Calculated properties

DFT-LDA run on NaMnF₃ (sodium manganese trifluoride) (Pm-3m) (remark: not the ground state) finished: calculated Eg = 0.00 eV
HSE06@PBE run on SnMgO₂ (I4mm) finished: calculated Eg = 2.86 eV